First-principles data

According to r²SCAN-L, Sn2GeSi9 (P3m1) has an E_f of 0.12 eV atom⁻¹. According to PET-MAD-S 1.6 (machine-learned potential), Cd2Hg2SSe3 (Pm) has a volume per atom of 28.4 Å³ per atom. At the HSE level, CuAl2-type In2Ag (at 2 GPa) shows a density of states N(E) averaged over approximately EF ± 0.2 eV of 0.311 states/eV per atom. According to r²SCAN, Ti2Pt2Pd2InAl (P-4m2) (remark: without LO-TO splitting) has a highest-frequency Γ mode without LO–TO splitting of 301 cm^-1. According to SevenNet-0 (machine-learned potential), TiCa2O4 (Pbam, No. 55) has a bulk modulus B of 128 GPa. According to PBEsol+DMFT, Nb2ScB6 (P6/mmm, No. 191) has a max. long-lived d moment (PM state) of 0.087 μ_B, a largest instantaneous d-shell magnetic moment of 1.674 μ_B and a quasi-particle mass in units of the bare band mass of 1.047. At the SOGGA level, Zn4TiSc3 (P4/mmm, No. 123) (remark: doubtful: it includes the strain energy of another functional's geometry) shows an E_f of -0.31 eV atom⁻¹. At the GGA-PBEsol level, RbFrS4 (C2/m, No. 12) shows a mean shortest distance from S to any other atom of 2.025 angstrom. At the r²SCAN+D3(BJ) level, PtNO2F6 (Cmmm, No. 65) shows a volume per atom of 12.7 Å³ per atom. At the optB88-vdW level, MnSiO3 (R-3, No. 148) (remark: doubtful) shows a hole conductivity effective mass (directional harmonic mean) of 4.132 m0. According to HSE, SrNaSb (F-43m, No. 216) has a calculated Eg^dir of 2.229 eV. According to PET-OMAD-S (machine-learned potential), CrB-type YGe (Cmcm) (+1.6% biaxial strain in the (001) plane) has a lowest zone-centre optic mode frequency (negative when imaginary) of 103.3 cm^-1. According to PBE0, Ca4SrBaP4 (C2/m, No. 12) has a bulk modulus B of 43 GPa. At the r²SCAN+D3(BJ) level, VF2Cl2 (P2/c, No. 13) (at 1.5 GPa) shows a highest spin magnetic moment among all atomic sites of 0.837 μ_B. According to PET-MAD-S 1.6 (machine-learned potential), PdBaP (P63/mmc, No. 194) has a lowest zone-centre optic mode frequency (negative when imaginary) of 69.66 cm^-1. According to SevenNet-0 (machine-learned potential), Zr2Pt2GePb (R3m, No. 160) (remark: without LO-TO splitting) has a highest-frequency Γ mode without LO–TO splitting of 193 cm^-1.